{"compound": "orthorhombic Ti6Co5Ir", "space_group": "Immm", "system": "-1% uniaxial strain along [010]", "method": "PBEsol+DMFT", "maximum dynamically screened moment of a d shell in the paramagnetic state [μ_B]": 0.514, "largest instantaneous d-shell magnetic moment [μ_B]": 1.617, "quasiparticle mass renormalization": 1.654}
{"compound": "Mn3B4", "space_group": "Immm", "method": "PBEsol+DMFT", "maximum dynamically screened moment of a d shell in the paramagnetic state [μ_B]": 1.222, "largest instantaneous d-shell magnetic moment [μ_B]": 2.199, "quasiparticle mass renormalization": 3.079}
{"compound": "monoclinic TiAsS4", "space_group": "P2/m", "method": "PBEsol+DMFT", "maximum dynamically screened moment of a d shell in the paramagnetic state [μ_B]": 0.087, "largest instantaneous d-shell magnetic moment [μ_B]": 1.452, "quasiparticle mass renormalization": 1.048}
{"compound": "tetragonal Ti4N3", "space_group": "I4/mmm", "method": "PBEsol+DMFT", "maximum dynamically screened moment of a d shell in the paramagnetic state [μ_B]": 0.155, "largest instantaneous d-shell magnetic moment [μ_B]": 1.535, "quasiparticle mass renormalization": 1.235}
{"compound": "TaVB4", "space_group": "Pmma", "method": "PBEsol+DMFT", "maximum dynamically screened moment of a d shell in the paramagnetic state [μ_B]": 0.274, "largest instantaneous d-shell magnetic moment [μ_B]": 1.809, "quasiparticle mass renormalization": 1.207}
{"compound": "TiSnTaS6", "space_group": "R3", "system": "-0.8% biaxial strain in the (0001) plane", "method": "PBEsol+DMFT", "maximum dynamically screened moment of a d shell in the paramagnetic state [μ_B]": 0.081, "largest instantaneous d-shell magnetic moment [μ_B]": 1.457, "quasiparticle mass renormalization": 1.060}
{"compound": "triclinic Zr2CrWTa4C8", "space_group": "P-1", "system": "+3% biaxial strain in the (001) plane, other dimensions held", "method": "PBEsol+DMFT", "maximum dynamically screened moment of a d shell in the paramagnetic state [μ_B]": 2.098, "largest instantaneous d-shell magnetic moment [μ_B]": 2.686}
{"compound": "CoMn", "space_group": "P3m1", "system": "+2.4% biaxial strain in the (10-10) plane, other dimensions held", "method": "PBEsol+DMFT", "maximum dynamically screened moment of a d shell in the paramagnetic state [μ_B]": 0.709, "largest instantaneous d-shell magnetic moment [μ_B]": 2.195, "quasiparticle mass renormalization": 1.825}
{"compound": "rhombohedral Ru2RhNi2Ga5", "space_group": "R-3m", "system": "-1% uniaxial strain along [0001]", "method": "PBEsol+DMFT", "maximum dynamically screened moment of a d shell in the paramagnetic state [μ_B]": 0.096, "largest instantaneous d-shell magnetic moment [μ_B]": 1.431, "quasiparticle mass renormalization": 1.191}
{"compound": "VCr2InB4", "space_group": "Pmmm", "method": "PBEsol+DMFT", "maximum dynamically screened moment of a d shell in the paramagnetic state [μ_B]": 0.324, "largest instantaneous d-shell magnetic moment [μ_B]": 1.951, "quasiparticle mass renormalization": 1.323}
{"compound": "hexagonal nickel disulfide (NiS2)", "space_group": "P63mc", "method": "PBEsol+DMFT", "maximum dynamically screened moment of a d shell in the paramagnetic state [μ_B]": 0.046, "largest instantaneous d-shell magnetic moment [μ_B]": 1.113, "quasiparticle mass renormalization": 1.108}
{"compound": "T′-lanthanum cuprate", "space_group": "I4/mmm", "method": "PBEsol+DMFT", "maximum dynamically screened moment of a d shell in the paramagnetic state [μ_B]": 0.165, "largest instantaneous d-shell magnetic moment [μ_B]": 0.741, "quasiparticle mass renormalization": 1.532}
{"compound": "orthorhombic Ru3Ga2B2", "space_group": "Cmmm", "system": "+1.2% uniaxial strain along [001]", "method": "PBEsol+DMFT", "maximum dynamically screened moment of a d shell in the paramagnetic state [μ_B]": 0.141, "largest instantaneous d-shell magnetic moment [μ_B]": 1.508, "quasiparticle mass renormalization": 1.182}
{"compound": "rhombohedral CsCrSe2", "space_group": "R-3m", "method": "PBEsol+DMFT", "maximum dynamically screened moment of a d shell in the paramagnetic state [μ_B]": 3.245, "largest instantaneous d-shell magnetic moment [μ_B]": 3.441}
{"compound": "trigonal NiAuAgIn2", "space_group": "P3m1", "system": "-1% uniaxial strain along [11-20]", "method": "PBEsol+DMFT", "maximum dynamically screened moment of a d shell in the paramagnetic state [μ_B]": 0.111, "largest instantaneous d-shell magnetic moment [μ_B]": 0.976, "quasiparticle mass renormalization": 1.275}
{"compound": "Zr3TiC2In2", "space_group": "P3m1", "method": "PBEsol+DMFT", "maximum dynamically screened moment of a d shell in the paramagnetic state [μ_B]": 0.043, "largest instantaneous d-shell magnetic moment [μ_B]": 1.548, "quasiparticle mass renormalization": 1.035}